Calculated properties

| crystal | space group | system | method | remark | result |
|---|---|---|---|---|---|
| amorphous Al2SiO5 | - | reaction Al-O + NH3 → Al-NH2 + H-O of one molecule with one Al-O bond, at one 1.7 Å bond picked for a low transition state, with the attacked Al bonded to 4 O, and the leaving O to 2 Al at an angle of 126° to the bond | transition-state theory on r²SCAN+rVV10 | not checked against measurements; a learned potential made the glass; other bonds change too; includes the molecule's move from another atom, where it may react more easily; the attacked bond doesn't fully break; no tunnelling or back reaction | log₁₀ A (pre-exponential factor A in s⁻¹, with zero-point correction, 25 °C) 15.6; log₁₀ A (pre-exponential factor A in s⁻¹, with zero-point correction, 400 °C) 14.2; log₁₀ A (pre-exponential factor A in s⁻¹, with zero-point correction, 900 °C) 13.9 |
| reaction Ni(PF3)4(g) + SiH3Cl(g) → NiSi(s) + 4 PF3(g) + H2(g) + HCl(g) | - | - | ωB97M-V with measured sublimation enthalpies and rev-vdW-DF2's formation energy of the solid | this method missed its lab check | change in enthalpy on reaction, ΔH, at 298 K 0.60 eV |
| wet-etch step in which HF in water breaks the Y-O bond of the Y₂O₃ cluster model YF₂(H₂O)-OY(OH)₂(H₂O) | - | 3 additional explicit water molecules, 1 M etchant, pathway in which the metal first binds the incoming group | r²SCAN-D4/SMD//B3LYP-D4 | this method missed its lab check; the metal has fewer neighbors than in many solids, so may react far more easily than its film; the metal may hold too few waters; ωB97M-V's barriers on metals are below measured ones; forms with a further bridge, which can be much lower, were left out | free energy of activation ΔG_act (25 °C, max. rise from reactants or any prior minimum) 31.1 kJ mol⁻¹; common logarithm of the transition-state theory (TST) rate per bond per second in 1 molar etchant at 25 °C 7.4 |
| O vacancy near the interface of amorphous Al₂O₃ on single-layer MoS₂ | - | a-Al₂O₃ side, 6.2 Å from interface 1, site with 3 Al nearest neighbors | r²SCAN+rVV10 | one site in one model; one charge is only metastable; the same calculation in HSE06 missed its lab check | (+1/0) charge transition level above the VBM of monolayer MoS₂ 2.24 eV |
| polar orthorhombic (Pca21) Hf0.5Zr0.5O2 | - | (101) film at -1% biaxial strain, one quasi-random Hf16Zr16O64 cell, uniform polarization reversal through the tetragonal structure | DFT (LDA) | not checked against measurements | activation barrier for ferroelectric switching 61.5 meV per formula unit; spontaneous polarization P_s (half the switched charge along c) 58.9 μC/cm2 |
| OH adsorbed on fluorinated wurtzite ZnO(0001), with 5.6 bridging F per nm² | - | non-dissociative adsorption, θ = 0.92 nm⁻² | RPBE-D3//r²SCAN+rVV10 | not checked against measurements; a self-trapped state could be lower; the gap nearly closes, so it's sensitive to the cell and method; the slab has an unscreened polarization field | binding energy to the surface (negative if bound) -1.86 eV |
| antipolar orthorhombic (Pbca) Hf0.5Zr0.5O2 with Ga on 12.5% of the cation sites and compensating vacancies on 3.12% of the O sites | - | clamped to the polar phase's (001) plane at -2% biaxial strain, in its own lowest orientation, one quasi-random Hf14Zr14Ga4O62 cell | r²SCAN+rVV10 | not checked against measurements | shortest lattice parameter of the pseudocubic cell 4.915 Å; intermediate pseudo-cubic cell parameter 5.146 Å; longest pseudocubic lattice parameter 5.197 Å |
| NiGe | Pnma | MnP-type structure, axes b < a < c, in shear on (010) along [100], other stresses relaxed | DFT (r2SCAN) | - | volumetric strain at a shear strain of 18.6% 3.0 %; volumetric strain at a shear strain of 21% 3.4 % |
| perovskite (BaTiO₃)_8 containing 4 Ba-site Nd and 4 Ti-site Al | - | Cc (No. 9), one stress-free SQS cell, pseudocubic setting with a ≤ b ≤ c | DFT (LDA) | the same calculation in r2SCAN+rVV10 missed its lab check | soft TO mode frequency for E ∥ a 160 cm^-1; soft-mode frequency (E ∥ b) 160 cm^-1; soft TO mode frequency for E ∥ c 96 cm^-1; relative contribution of the soft mode to the lattice dielectric constant along a 0.18; proportion of the ionic dielectric response along b arising from the soft phonon 0.18; soft-mode share of the c-axis lattice permittivity 0.19 |
| the transition state in the aqueous cleavage of the Si-Cl bond of Si(SiH3)3-Cl (a cluster model of silicon after a halogen's etch) by acid hydrolysis with H3O⁺ | - | 6 further explicit waters, etchant at 1 mol/L, direct path with no adduct; at this point: Si-O forms, Si-Cl breaks and H transfer | ωB97M-V/SMD//B3LYP-D4 | - | Si–Cl(leaving group) Wiberg bond index 0.28; IAO net charge q(Si) of the central atom 0.35 e; IAO-derived partial atomic charge on the Cl being displaced -0.68 e; Wiberg index of the developing Si···O bond 0.47 |
| low-cristobalite SiO₂(101) (single-silanol coverage: 4.9 nm⁻²) | - | band of the symmetric Si-C stretch of CH3 bonded to Si (mixed with the symmetric Si-O stretch of O bonded to two Si; one mode per cell) at the reacting site before the step O-SiMe3* + ZnEt2 → O-ZnEt* + SiMe3Et (earlier: SiMe3(NMe2) binds at O-H and loses NMe2 as HNMe2), lateral cell size 1.6 nm² | rev-vdW-DF2 | such values missed their lab check in r2SCAN+rVV10; less sure, as it couples to atoms that were held | harmonic vibrational wavenumber ν̃ 579 cm^-1 |
| non-crystalline In–Ga–Zn oxide with [In]:[Ga]:[Zn] = 5:1:6 | - | O atom (bonded to 2 In and 2 Zn; 3.67 Å from the defect) at interstitial H (charge -1; as a hydroxyl; nearest metals Zn at 2.3 Å, Zn at 2.4 Å, Zn at 2.5 Å, In at 2.9 Å and Zn at 2.9 Å) | LAK on r²SCAN geometries | such values missed their lab check; a learned potential made the glass; it may ionize in a larger cell; metals trap two of the electrons, and in HSE06 such forms are almost never as stable as charge +1; includes a lasting rearrangement of the glass | ¹⁷O quadrupolar coupling constant C_Q -1.49 MHz |